First-principles data

Formula & Space group & System & Method & Remark & Result \\
\hline
tetragonal CdSb$_2$Si & P4/mmm, tetragonal & at the lattice parameters of ZnSiSb$_2$ & PBE & - & density of states within about 0.2 eV of the Fermi level 0.490 states/eV per atom \\
tetragonal GeMgO$_2$ & P4/nmm, tetragonal & - & HSEsol & - & calculated band gap 2.37 eV \\
BaPbZr2O6 & Amm2 & at 6 GPa & SCAN & doubtful & mean electron mass 0.96 m_e \\
rhombohedral ordered PbS$_{0.5}$Se$_{0.5}$ & R$\bar{3}$m, rhombohedral & - & PBEsol & - & density 8.069 g/cm³; mean distance to the nearest neighbour 2.982 Å; lattice constant a 4.245 Å; lattice constant c 20.79 Å; shortest distance from Pb to another atom 2.962 Å \\
rhombohedral BiCdSbSn & R3m, rhombohedral & at the lattice parameters of PbSnSbBi & PBE & - & density of states within about 0.2 eV of the Fermi level 0.704 states/eV per atom; mean Fermi velocity 5.392 10⁵ m/s \\
orthorhombic CdPtSc$_2$Zn$_2$ & Amm2, orthorhombic & - & PBEsol & - & lattice constant a 8.708 Å; lattice constant b 5.335 Å; lattice constant c 8.935 Å; density 8.451 g/cm³; mean distance to the nearest neighbour 2.683 Å; shortest distance from Zn to its first shell of neighbours 2.556 Å \\
trigonal Cd$_5$S$_6$Zn & P3m1, trigonal & -1% (0001) biaxial strain & CHGNet 0.3.0 (machine-learned potential) & - & volume 25.1 Å³/atom \\
Li2Pt7Pd7 & Cm & -1.6% biaxial strain in the (010) plane & AM05 & - & calculated band gap 0.00 eV \\